{"formula": "gaseous RhCp(PF3)", "case": "name: (cyclopentadienyl)(trifluorophosphine)rhodium", "xc": "ωB97M-V//ωB97X-D3(BJ)", "remark": "not checked against measurements", "anion vertical detachment energy [eV]": 2.27}
{"formula": "bare Co(0001) versus amorphous SiO2 with 4.1 OH per nm²", "case": "initial uptake of tricarbonyl(trimethylenemethane)ruthenium after the inhibitor (dimethylamino)trimethylsilane (100 Pa; a full layer wherever it stays), precursor at 10 Pa", "xc": "transition-state theory on optB88-vdW//r2SCAN+rVV10 (no better than guessing on published processes)", "remark": "r2SCAN+rVV10 missed its lab check on sticking probabilities; first steps on ideal surfaces, not a film's selectivity; one patch of a glass that a learned potential made; the limits are for a further step that takes 1 s or no time; the reference surface relaxed to a lower form; the slab has a lower form; this approach missed its lab check on selectivity; uptake on Co(0001) is rough; uptake on SiO2 is rough", "lower limit of log10 of the uptake rate on Co(0001) over that on SiO2 (150 °C)": 30.6, "lower limit of log10 of the uptake rate on Co(0001) over that on SiO2 (250 °C)": 26.9, "upper limit of log10 of the uptake rate on Co(0001) over that on SiO2 (150 °C)": 35.1, "upper limit of log10 of the uptake rate on Co(0001) over that on SiO2 (250 °C)": 31.6}
{"formula": "cubic diamond (carbon)", "case": "Y_{C}, charge-neutral, 1 unpaired spin", "xc": "r2SCAN + T-matrix", "remark": "not checked against measurements; leaves out scattering by the defect's spin or reorientation; rough, as a distortion around the defect is nearly unstable", "resonant phonon-scattering frequency [THz]": 2.1}
{"formula": "initially bare Ag(100), after adsorbing 3.0 Cl per nm²", "case": "removal of one surface atom as Ag(g), 1.33 nm² cell", "xc": "r2SCAN+rVV10", "remark": "not checked against measurements; an upper bound", "removal energy (at the easiest site found, with any ligands taken from the surface) [eV]": 3.52}
{"formula": "conversion of adsorbed CH3C(C)O and adsorbed oxygen into adsorbed CH2C(C)O and adsorbed OH on Mo(321)", "xc": "harmonic transition-state theory on r2SCAN+rVV10//rev-vdW-DF2", "remark": "the same calculation in rev-vdW-DF2 missed its lab check on barriers", "log10 of the forward rate constant in s⁻¹ (200 °C, per site at unit coverages)": -1.1, "log10 of the forward rate constant in s⁻¹ (300 °C, per site at unit coverages)": 1.2, "log10 of the forward rate constant in s⁻¹ (400 °C, per site at unit coverages)": 2.9, "log10 of the backward rate constant in s⁻¹ (300 °C, per site at unit coverages)": 6.8}
{"formula": "w-GaN:La with La at 8.33% of cation sites", "case": "(0001) film, -2% biaxial strain, one Ga44La4N48 SQS", "xc": "GGA-PBEsol", "remark": "not checked against measurements", "static permittivity perpendicular to c (at fixed strain)": 11.32, "static permittivity along c (at fixed strain)": 12.94}
{"formula": "clean Ge(001)-2×1", "case": "reaction GeH4(g) → GeH3* + H* (dissociative adsorption) at the two atoms of one dimer (bare Ge and bare Ge), 2.56 nm² cell", "xc": "HSE06-D3(BJ)//r2SCAN+rVV10", "remark": "not checked against measurements", "adsorption energy before reaction (negative if bound) [eV]": -0.50, "reaction energy (from the separated reactants to the product) [eV]": -1.69}
{"formula": "amorphous Al2O3 with 7.2 OH per nm²", "case": "C atom (bonded to O and 2 C; C-O 1.25 Å, C-C 1.39 to 1.54 Å) of intact adsorbed hexafluoroacetylacetone (enol), coverage 0.90 per nm²", "xc": "r2SCAN on r2SCAN+rVV10 geometries", "remark": "one small patch, and a learned potential made the glass; the surface is metastable, as it has a lower form; less sure, as electrons probably drifted into a level that the hole pulls down", "Bader charge of C (with the core hole, counting its charge) [e]": -0.27, "adsorbate's gain of Bader electrons with the core hole (which overstates the charge transfer)": 0.32}